Computed values

formula & space group & system & method & total magnetic moment of the 16-atom cell at a tensile strain of 0% [μB] & total magnetic moment of the 16-atom cell at a tensile strain of 1% [μB] & total magnetic moment of the 16-atom cell at a tensile strain of 2.5% [μB] & total magnetic moment of the 16-atom cell at a tensile strain of 5% [μB] & total magnetic moment of the 16-atom cell at a tensile strain of 7.5% [μB] & total magnetic moment of the 16-atom cell at a tensile strain of 10% [μB] \\
\hline
aluminum nitride (AlN) & P6_3mc, no. 186 & ordered Fe-for-Al substitution (1 per 8 Al sites), WZ structure, P3m1 Al7FeN8 cell, charge state q = 0, tension ∥ [0001], other σij = 0 & DFT (r2SCAN) & 5 & 5 & 5 & 5 & 5 & 5 \\